Computed values

Within DFT (r2SCAN), cleavage along the (0001) plane of Al<sub>3</sub>Pd<sub>2</sub> (space group P-3m1, #164) (D513 structure, cut between atomic planes 1.50 Å apart, with Al outermost on both sides) is found to have a traction (at a rigid opening of 0.15 Å) of 11.2 GPa, a traction (at a rigid opening of 0.3 Å) of 17.6 GPa, a traction (at a rigid opening of 0.45 Å) of 20.6 GPa, a traction (at a rigid opening of 0.6 Å) of 21.4 GPa, a traction (at a rigid opening of 0.8 Å) of 20.4 GPa and a traction (at a rigid opening of 1.05 Å) of 17.7 GPa.